First-principles data

According to rev-vdW-DF2, MeCHO adsorbed on bare Ru(0001) (coverage 0.99 per nm², intact) (remark: at best metastable, as a reacted form is lower in r2SCAN+rVV10) has a shortest C-Ru bond length between adsorbate and surface of 2.19 Å.